Within rev-vdW-DF2, NH3 adsorbed on Ru(0001) precovered with 1.3 chd per nm² (1.59 nm² cell, chd: 1,3-cyclohexadiene) (remark: the search may have missed a lower arrangement of the layer) is found to have a shortest N–Ru bond length between adsorbate and surface of 2.20 Å and a longest N-H bond length in the adsorbate of 1.03 Å.